Simulation summary

Formula	Case	Method	Zr–Cl distance (bond broken in the reaction) [Å]	Bond order (Mayer) of the Zr–Cl bond broken on going from reactants to products	H–N distance (bond broken in the reaction) [Å]	Bond order (Mayer) of the H–N bond broken on going from reactants to products	d(Zr–N) for the bond formed by the reaction [Å]	MBO(Zr–N) for the bond formed during the reaction
pre-reaction complex of the gas-phase protolysis Zr(NH2)3Cl + NH3 → Zr(NH2)4 + HCl	singlet spin state	ωB97X-D3(BJ)	2.43	0.88	1.02	0.97	2.48	0.27